ε-Ni3N by MACE-MPA-0 (machine-learned potential) -> V/N 9.6 A^3/atom